[PBEsol] Pb4BeS5 in R-3m: heat of formation = -0.44 eV atom⁻¹
[LDA] AlZn3 in C2/m: near-Fermi-level density of states (DOS, window half-width ≈ 0.2 eV) = 0.275 states/eV per atom, average Fermi velocity = 13.55 10⁵ m/s
[r2SCAN] AlIn4As3Sb2 in R3m, +1.5% biaxial strain in the (0001) plane, other dimensions held: average nearest-neighbour interatomic distance = 2.677 Å, d_min(As–first shell) = 2.650 Å, longest center-to-vertex distance in the As coordination polyhedron = 2.703 Å
[r2SCAN] ZrYBa2O6 in C2/m, +2.4% biaxial strain in the (001) plane, other dimensions held: computed E_g = 0.00 eV